DFT results

Q: What does r2SCAN give for AuPtCa4(0 0 1) surface [#15] (8.2 Å thin film)?
A: The surface energy γ is 0.73 J m-2.

Q: What does r²SCAN+SOC give for Mo8WNb2(0 0 1) surface [#12] (13.6 Å thin film) (remark: doubtful: it includes the strain energy of another functional's geometry)?
A: The surface energy γ is 3.33 J m-2.

Task: estimate the vdW-DF-C09 result for the (010) surface of La2ZnIrO6 [P21/c] (8.6 Å film) (remark: doubtful: it includes the strain energy of another functional's geometry).
Answer: surface energy γ 1.72 J m-2

Task: estimate the PBEsol result for Sn7In2(10-11) surface [#162] (8.5 Å thin film).
Answer: surface energy γ 0.47 J m-2

Q: What does optB88-vdW give for HfB(0 0 1) surface [#63] (11.2 Å thin film) (remark: doubtful: it includes the strain energy of another functional's geometry)?
A: The surface energy γ is 2.85 J m-2.

Q: What does PBEsol give for the (110) surface of ErS [Fm-3m] (9.7 Å film) (remark: not the ground state; doubtful: the cells may be in different spin or electronic states, so their differences needn't come from the stated change)?
A: The surface energy γ is 1.14 J m-2.

Task: estimate the PBEsol result for PdHfSi2(0 1 0) surface [#26] (13.9 Å thin film).
Answer: surface energy γ 2.61 J m-2

Task: estimate the HSE06 result for the (11-20) surface of ScMoO2 [R-3m] (10.6 Å film) (remark: doubtful: it includes the strain energy of another functional's geometry).
Answer: surface energy γ -0.05 J m-2

Q: What does HSE06 give for the (100) surface of In2TeMoO8 [Cmmm] (10.1 Å film) (remark: doubtful: it includes the strain energy of another functional's geometry)?
A: The surface energy γ is 1.52 J m-2.

Task: estimate the r²SCAN+rVV10 result for Pd2Te(0 0 1) surface [#139] (4.1 Å thin film).
Answer: surface energy γ 1.55 J m-2

Task: estimate the PBEsol result for Cu3NiSc4(1 1 0) surface [#123] (6.7 Å thin film).
Answer: surface energy γ 1.47 J m-2

Task: estimate the r²SCAN+SOC result for IrNbTaTi(1 1 0) surface [#216] (6.7 Å thin film) (remark: doubtful: it includes the strain energy of another functional's geometry).
Answer: surface energy γ 2.60 J m-2

Task: estimate the PET-OMat-S (machine-learned potential) result for Ag3Zr2(1 0 0) surface [#129] (5.2 Å thin film).
Answer: surface energy γ 1.44 J m-2

Task: estimate the vdW-DF3-opt2 result for InCdAgSe3(0 1 0) surface [#8] (4.3 Å thin film) (remark: doubtful: it includes the strain energy of another functional's geometry).
Answer: surface energy γ 0.35 J m-2

Task: estimate the PBEsol result for the (100) surface of CdHg4Te5 [I-4m2] (9.2 Å film).
Answer: surface energy γ 0.20 J m-2

Task: estimate the mBEEF result for the (110) surface of Ti3NSe [Cmcm] (6.1 Å film) (remark: doubtful: it includes the strain energy of another functional's geometry).
Answer: surface energy γ 1.50 J m-2

Task: estimate the PBEsol result for GaMg(0 0 1) surface [#63] (10.3 Å thin film).
Answer: surface energy γ 0.96 J m-2

Task: estimate the PET-OMAD-S (machine-learned potential) result for InZn2Y8(1 1 0) surface [#12] (14.4 Å thin film).
Answer: surface energy γ 0.96 J m-2

Task: estimate the HISS result for Al2Au3(10-11) surface [#166] (10.5 Å thin film) (remark: doubtful: it includes the strain energy of another functional's geometry).
Answer: surface energy γ 0.94 J m-2

Task: estimate the optPBE-vdW result for Nb2Te3(0 1 0) surface [#11] (5.4 Å thin film) (remark: doubtful: it includes the strain energy of another functional's geometry).
Answer: surface energy γ 0.60 J m-2

Task: estimate the PBEsol result for the (010) surface of Sc5Se4S [Immm] (10.7 Å film).
Answer: surface energy γ 0.48 J m-2

Q: What does PBEsol give for PdHfSb(0 1 0) surface [#62] (10.9 Å thin film)?
A: The surface energy γ is 1.32 J m-2.

Q: What does LDA give for the (010) surface of Cd3S2Te [Fdd2] (19.2 Å film) (remark: doubtful: it includes the strain energy of another functional's geometry)?
A: The surface energy γ is 0.40 J m-2.

Task: estimate the PBEsol result for the (11-20) surface of Mg2CdZnO4 [P3m1] (5.0 Å film).
Answer: surface energy γ 1.11 J m-2

Q: What does PET-MAD-S 1.6 (machine-learned potential) give for Sc2O(11-20) surface [#164] (8.0 Å thin film)?
A: The surface energy γ is 1.19 J m-2.

Q: What does HISS give for Ga3RhLa(1 0 0) surface [#107] (8.6 Å thin film) (remark: doubtful: it includes the strain energy of another functional's geometry)?
A: The surface energy γ is 1.22 J m-2.

Q: What does r²SCAN+SOC give for the (100) surface of TiNb7 [I4/mmm] (6.9 Å film) (remark: doubtful: it includes the strain energy of another functional's geometry)?
A: The surface energy γ is 2.17 J m-2.

Q: What does PBEsol give for Sn3CuNi3(0 1 0) surface [#8] (6.1 Å thin film)?
A: The surface energy γ is 1.19 J m-2.

Q: What does PBEsol give for RuCaAsF(1 0 0) surface [#129] (6.0 Å thin film)?
A: The surface energy γ is 1.39 J m-2.

Q: What does PBEsol give for the (10-10) surface of Ca3ZnAl3Sn2 [P-62m] (6.3 Å film)?
A: The surface energy γ is 0.91 J m-2.

Q: What does SevenNet-l3i5 (machine-learned potential) give for AlZn3Zr4(1 1 0) surface [#123] (10.8 Å thin film)?
A: The surface energy γ is 1.23 J m-2.

Q: What does SevenNet-l3i5 (machine-learned potential) give for the (110) surface of Heusler TiPd2Al [Fm-3m] (19.7 Å film)?
A: The surface energy γ is 1.30 J m-2.